Computed values

Sr2MgNbO6 in #225 was studied in r²SCAN, where its highest ν_NQR(O) equals 0.675 MHz.
Within r²SCAN, Na2Sn2Ge2O7 in P-3 is found to have a bulk modulus B of 52 GPa.